| crystal | symmetry | functional | remark | result |
|---|---|---|---|---|
| iron nickel phosphide (Fe3NiP2) | Pmc2_1, #26 | r²SCAN | - | formation enthalpy -0.3 eV/atom |
| La-Ni-Pd-Ga compound La2NiPd4Ga3 | P-4m2, #115 | r²SCAN | - | density 8.46 g/cm3 |
| barium palladium tin arsenide (Ba2Pd6SnAs) | R-3m, #166 | r²SCAN | - | plasma frequency 3.01 eV; Fermi velocity vF (rms) 4.36 ×10⁵ m/s; ρ0 × λ 25.5 ×10⁻¹⁶ Ω m²; smallest intraband plasma frequency 2.37 eV; maximum plasma frequency 3.28 eV; ρλ along the most favorable axis 22.4 ×10⁻¹⁶ Ω m² |
| La-Y-Co compound LaY3Co2 | C2/m, #12 | r²SCAN | - | La 5d electron count per atom (filled states) 2.5; EF-referenced center of mass of the occupied La 5d partial DOS -1.53 eV; La 4f electron count per atom (filled states) 0.2; EF-referenced center of mass of the occupied La 4f partial DOS -1.30 eV; Y 4d electron count per atom (filled states) 2.0; EF-referenced center of mass of the occupied Y 4d partial DOS -1.32 eV |
| yttrium silver sulfide (Y5AgS4) | C2/m, #12 | r²SCAN | - | bare intraband plasma frequency ħω_p 2.92 eV; lowest unscreened intraband plasma energy over electric-field directions 2.57 eV; lowest plasmon frequency 15.21 eV; negative of the ratio of the real to the imaginary part of the permittivity at 633 nm 0.66; solar-weighted absorptance of an optically thick sample 43 %; light transmittance τv of a 10 nm layer 47 % |
| Ba-Ca-Ag compound Ba3CaAg4 | P4/mmm, #123 | r²SCAN | metallic, and in good metals electrons carry most of the heat | K/G 2.15; longitudinal elastic wave velocity (vl) 2.79 km/s; shear sound velocity 1.50 km/s; average sound speed v_avg 1.67 km/s; TD 157 K; theoretical minimum κL 0.32 W m⁻¹ K⁻¹ |
| cerium copper magnesium sulfide (CeCuMgS3) | P2_1/m, #11 | HSE | - | computed minimum direct energy gap 1.62 eV |
| C4H10I3NOPb | P2_12_12_1, #19 | r2SCAN+rVV10 shifted to the HSE06 gap | - | n(0) 2.05; high-frequency dielectric constant 4.21; n at 589 nm 2.15; Δn (long-wavelength limit) 0.106; birefringence at a wavelength of 589 nm 0.132; Abbe number 15 |
| strontium aluminum arsenide (Sr5Al2As6) | Pbam, #55 | HSE | - | computed minimum direct energy gap 0.83 eV; computed electronic band gap Eg with SOC included 0.82 eV |
| lithium strontium ruthenium oxide (LiSr2RuO6) | P2_1/c, #14 | r²SCAN | - | η of the EFG at Ru 0.54; Ru NQCC (absolute value) 4.59 MHz; frequency of the uppermost Ru NQR line 1.31 MHz |
| LaYZn2In2 | P-3m1 | r²SCAN | - | Zn–In nearest-neighbor distance 2.70 angstrom; Y–Zn nearest-neighbor distance 3.14 angstrom; La–In nearest-neighbor distance 3.40 angstrom |
| MnRh5 | Cmmm | r²SCAN | - | bulk modulus B 230 GPa |
| Mo6Co7 | R-3m | r²SCAN | metallic, and in good metals electrons carry most of the heat | K/G 2.84; longitudinal elastic wave velocity (vl) 5.94 km/s; shear sound velocity 2.91 km/s; average sound speed v_avg 3.26 km/s; TD 415 K; theoretical minimum κL 1.2 W m⁻¹ K⁻¹ |
| sodium lithium bromide (Na2LiBr3) | Immm, #71 | HSE | - | computed bandgap 5.6 eV |
| Zr-Ta-Zn compound ZrTaZn6 | P4/mmm, #123 | r²SCAN | - | mean net atomic charge of Zr from Bader analysis 1.37 e; mean net atomic charge of Ta from Bader analysis 0.81 e; mean net atomic charge of Zn from Bader analysis -0.36 e |
| Cs-Rb-Au-Bi compound Cs3Rb2AuBi2 | R-3m, #166 | r2SCAN+rVV10 | - | splitting of the top two valence bands 0.00 eV |